formula; symmetry; system; method; remark; result
single Zr atom on free-standing monolayer 1H-MoS₂ with a single Mo vacancy; -; -; r²SCAN+rVV10; this method missed its lab check; "E_bind at the most favourable binding site, free-atom reference, positive when bound 13.92 eV; most favourable site energy per Zr atom relative to bulk Zr -7.96 eV; energy at the global minimum site vs. adatom on the pristine sheet -10.96 eV"
Si₂Cl₆ on (1×1)-H/Ru(0001), H at fcc sites; -; undissociated, 0.99 molecules/nm²; r²SCAN+rVV10; -; "net Bader charge of the adsorbate -0.02 e; work function change upon adsorption -0.11 eV"
an SnS-type monolayer of SnSe; -; at -4% biaxial strain, relaxed from a polar start; DFT-LDA; "not checked against measurements; it has no polar well"; "lattice parameter (armchair) 4.029 Å; in-plane lattice constant along zigzag 4.030 Å; thickness between the outermost atomic planes 3.30 Å; in-plane polar displacement of the cations along the armchair (AC) direction 0.001 Å; normal component of the 2D stress tensor along armchair (tension-positive convention) -1.54 N/m; σ_2D along the zigzag direction (tensile > 0) -1.53 N/m"
hydroxylated monoclinic ZrO₂ (1̄11) surface with a bridging OH density of 4.5 nm⁻²; -; full inhibitor layer of butanethiol (bound by BuSH + OH* → C4H9S* + H2O), inhibitor coverage 3.0 nm⁻² (molecules), 1.33 nm² cell; rev-vdW-DF2//r²SCAN+rVV10; r2SCAN+rVV10 missed its lab check on layers' densities and losses; "mean ΔE_rxn per molecule -0.23 eV; reaction energy for returning the most weakly bound molecule to the layer -0.05 eV"
cyclo[C(CHC)CCCHCH] surface species on iridium (111); -; -; optB88-vdW//rev-vdW-DF2; the same calculation in rev-vdW-DF2 missed its lab check; ΔE_f [CH₄(g)/H₂(g) reference] 8.22 eV
amorphous InGaZnO4 (cooled at 270 K/ps); -; "O atom (bonded to 1 In, 1 Ga and 2 Zn; to 1 In, 1 Ga and 1 Zn without the defect; 2.50 Å from the defect) at interstitial H (charge -1; as H on metal; nearest metals Zn at 1.7 Å, In at 1.8 Å, Ga at 2.5 Å, Zn at 3.3 Å and Zn at 3.3 Å)"; HSE06 on r²SCAN geometries; "such values missed their lab check; a learned potential made the glass; usually not the lowest form at this charge"; C_Q(¹⁷O) 4.38 MHz
otherwise H-passivated Ge(001)-2×1 surface; -; "reaction GeCl2(g) → GeCl2* (addition to dangling bonds; the Ge atom bridges the two sites) at the two atoms of one dimer (bare Ge and bare Ge), in-plane supercell area 2.56 nm²"; rev-vdW-DF2//r²SCAN+rVV10; "not checked against measurements; one of the step's bonds has already formed"; adsorption energy prior to reaction, negative for binding -1.05 eV
porous methylated silica glass (SiCOH) containing two CH3 groups per three Si (modeled by Si₂₇C₁₈O₄₅H₅₄); -; one Kr atom, static structure, most stable location in one simulation box, center-to-nearest-atom distance in undisturbed glass: 3.15 Å, shortest contact: Kr···H 3.21 Å; r²SCAN+rVV10; the glass is a bond-switching model; "Kr Bader charge 0.00 e; max. atomic displ. (host atoms) 0.11 Å; deformation energy of the glass 0.01 eV"
the reaction TiI4* → TiI3* + I* on Al-terminated γ-TiAl(110); -; -; RPBE//rev-vdW-DF2; "this method puts whole depositions too far uphill; may include the slab's own magnetism; an adsorbed state has a lower form, perhaps behind a barrier"; reaction energy at infinite separation of the adsorbed species -1.08 eV
non-crystalline SiO₂ with 4.1 surface OH groups per square nanometer; -; "MoF6 adsorbed on a full inhibitor layer of ethanol (bound by EtOH + OH* → C2H5O* + H2O; 3.4 per nm²), in-plane cell area 1.45 nm²"; transition-state theory on r²SCAN+rVV10; "not checked against measurements; one patch of a glass that a learned potential made; the slab has a lower form; with estimated vibrations"; 250 °C rate constant for desorption as the intact molecule, as log10(k/s⁻¹) 12.6
amorphous phase of In-Ga-Zn-O with 1:3:2 cation stoichiometry; -; "O vacancy (charge +1; the missing O was bonded to 2 Ga and 1 Zn; nearest metals Ga at 1.8 Å, Ga at 1.8 Å, Zn at 2.1 Å, Ga at 2.9 Å and Zn at 3.5 Å)"; r2SCAN meta-GGA; "not checked against measurements; a learned potential made the glass; this form is never the stable one in HSE06"; "square root of the second central moment of the full EPR spectrum due to In, Ga and H hyperfine interactions 43.6 mT; root-mean-square width of the entire electron spin resonance spectrum arising from indium, gallium and hydrogen hyperfine interactions (neglecting the nucleus that broadens it most) 19.4 mT; normalized participation ratio of the spin density (~170-atom cell) 0.057"
CH₂NC(CH₃)NC/Co(0001); -; -; rev-vdW-DF2; -; "net Bader charge of the adsorbate -0.97 e; work function shift on adsorption at 1 adsorbate per 0.85 nm² -0.94 eV; highest harmonic vibrational frequency of the adsorbate 3064 cm^-1"
single Pd atom on freestanding InSe monolayer with one Se vacancy in the top Se layer; -; relaxed adsorption geometry, approach from above, periodic sheet of 63 atoms; HSE06+rVV10 on r²SCAN+rVV10 geometries; -; "highest occupied molecular orbital (HOMO) energy with respect to the vacuum on the atom's side of the sheet -6.29 eV; lowest unoccupied molecular orbital (LUMO) energy with respect to the vacuum on the atom's side of the sheet -3.88 eV"
As_Ni defect 5.0 Å beneath the Ni/Si-terminated (010) surface of NiSi; -; b < a < c setting; RPBE on rescaled rev-vdW-DF2 geometries; the same calculation in rev-vdW-DF2 missed its lab check on pure metals; energy to replace one nickel atom with arsenic, referred to gaseous AsH₃ less 3/2 H₂ and to ferromagnetic solid nickel 3.05 eV
single Fe adatom on H-terminated Si(111) (one H per surface Si atom); -; -; DFT (PBEsol); "the same calculation in r2SCAN+rVV10 missed its lab check on metal adatoms; the adatom is metastable, as it's lower once it enters or rearranges the surface; it lies within the top layers, so is no ordinary adatom"; adatom adsorption energy, E_ads = E(slab+atom) − E(slab) − E(atom) -3.728 eV
LuNiC2; Amm2; -; TASK; "not checked against measurements; the lattice has imaginary phonons at 295 K in one or more functionals"; "ballistic conductance per unit area across the (111) plane 0.437 ×10¹⁵ S/m²; ballistic conductance per area, mean over all planes 0.362 ×10¹⁵ S/m²"